Calculations on HfSi3C4 (P-4m2) with MS2 (remark: doubtful) yield a hole conductivity effective mass (directional harmonic mean) of 0.782 m_e. With revPBE, we obtain for trigonal HgMgS$_2$ (P3m1) a hole conductivity effective mass (directional harmonic mean) of 0.356 m_e. With GLLB-SC, we obtain for Mo4Se3Te5 (Pm) (-2% biaxial strain in the (001) plane) (remark: doubtful) a hole conductivity effective mass (directional harmonic mean) of 0.806 m_e. Calculations on tetragonal Cd$_2$ZnS$_3$ (I$\bar{4}$m2) (+2% uniaxial strain along [100]) with r²SCAN yield a hole conductivity effective mass (directional harmonic mean) of 0.392 m_e, an E$_{strained}$ − E$_{unstrained}$ of 1.649 meV per atom and a uniaxial stress (tension positive) of 1.174 GPa. With AM05, we obtain for trigonal In$_2$AlP$_2$As (P3m1) (-3% biaxial strain in the (0001) plane) a hole conductivity effective mass (directional harmonic mean) of 0.163 m_e. With optB88-vdW, we obtain for orthorhombic LaOH (Fddd) (at 3 GPa) (remark: doubtful) a hole conductivity effective mass (directional harmonic mean) of 1.111 m_e. With rVV10, we obtain for orthorhombic ScGa$_2$N$_3$ (Imm2) (remark: doubtful) a hole conductivity effective mass (directional harmonic mean) of 1.308 m_e. With r²SCAN, we obtain for orthorhombic SnSi$_2$O$_6$ (C222) a hole conductivity effective mass (directional harmonic mean) of 1.979 m_e.